* face-centered cubic Ag(110) on a monoclinic Nb2Se3(10-1) substrate: r2SCAN+rVV10 work of separation 0.981 J/m^2, shortest nearest-neighbour distance across the interface 2.70 Å, CPD -0.554 eV
* fcc Co(111) on a cubic ZnS(111)A substrate, lattice match 2: r2SCAN+rVV10 (remark: this method failed a lab check: work of separation) work of separation 1.74 J/m^2
* cubic CsF(110) on an orthorhombic Zn2SnO4(010) [spinel (110)] substrate, lattice match 2: r2SCAN+rVV10 work of separation 1.15 J/m^2, shortest nearest-neighbour distance across the interface 2.07 Å, interface dipole potential step ΔV -2.41 eV
* cubic NaBr(100) on a cubic BaSnO3(100) substrate: r2SCAN+rVV10 work of separation 1.15 J/m^2, shortest nearest-neighbour distance across the interface 2.66 Å, interface dipole potential step ΔV 0.666 eV
* cubic BaNbO3(100) on a hexagonal Co(10-10) substrate: r2SCAN+rVV10 work of separation 2.51 J/m^2, shortest nearest-neighbour distance across the interface 1.99 Å, CPD -2.41 eV
* rock-salt LiF(100) on a trigonal La2O2S(01-11) substrate: r2SCAN+rVV10 work of separation 0.394 J/m^2, shortest nearest-neighbour distance across the interface 1.97 Å, interface dipole potential step ΔV -0.369 eV
* hexagonal BeO(10-10) on a tetragonal Rb2CaH4(001) substrate: r2SCAN+rVV10 work of separation 0.690 J/m^2, shortest nearest-neighbour distance across the interface 1.75 Å, interface dipole potential step ΔV 2.71 eV
* F-43m ZnSe(110) on Fm-3m ThO2(110): r2SCAN+rVV10 work of separation 1.17 J/m^2, shortest nearest-neighbour distance across the interface 1.98 Å, interface dipole potential step ΔV 2.77 eV